{"formula": "hematite (Fe2O3)", "xc": "PBE+U", "unit-cell edge length a [Å]": 5.096, "cell length c [Å]": 13.940, "expt.": "a = 5.035 Å (α, corundum, 298 K)"}
{"formula": "chalcopyrite AgFeSe2", "sg": "I-42d", "xc": "r2SCANh", "unit-cell edge length a [Å]": 5.946, "cell length c [Å]": 10.973}